At the HSE06 with independent particles level, Sc2Se3 in Fddd (wavelength: 589) shows an electronic contribution to the relative permittivity from HSE06 bands at the independent-particle level of 7.40.